Crystal; Space group; Functional; Electron effective mass [electron masses]
BaLaNiNbO6; P1; r²SCAN+U; 4.60